DFT results

With r²SCAN, harmonic, we obtain for RhRuSb$_2$ (P2$_1$/m, #11) (element: Sb) a min ω$_{opt}$(Γ) (r2SCAN, < 0 if imaginary) of 84 1/cm, a max. phonon frequency at q = 0 (r2SCAN, without NAC) of 242 1/cm, a softest cell-doubling zone-boundary phonon in r2SCAN (imaginary frequencies given as negative) of 60 1/cm, a softest unstable phonon frequency calculated with the r2SCAN functional (negative, or 0 if there is none) of 0 1/cm, a maximum phonon frequency (r2SCAN) of 251 1/cm and an average phonon frequency (r2SCAN) of 156 1/cm.
Calculations on CuZn2AlS4 (I-42m) (temperature: 300, bands: hse06, carriers: holes, doping: 19) with strained cells' stresses (r²SCAN) yield a longitudinal modulus M passed to AMSET of 132 GPa.
Calculations on BiISr (P4/nmm, #129) with PET-MAD, harmonic (on a structure that the potential relaxed and DFT didn't) yield a wavenumber of the lowest-lying q = 0 optical phonon computed with an ML potential (negative for an unstable mode) of -39 1/cm, a highest Γ-point phonon frequency without LO-TO splitting (machine-learning potential) of 130 1/cm, a lowest vibrational wavenumber among modes that double the unit cell (machine-learned force field, negative when imaginary) of -38 1/cm, a frequency of the most unstable phonon mode with a machine-learned interatomic potential (negative, or 0 if all modes are stable) of -39 1/cm and a maximum phonon frequency (machine-learning potential) of 143 1/cm.
With r2SCAN, we obtain for YPtSb (P63mc) a ΔH$_f$ of -1.2 eV/atom.